## SrZnSi (space group P63/mmc)
DFT (PBEsol) results
out-of-plane (c-axis) ρλ product: 116.7 10⁻¹⁶ Ω m²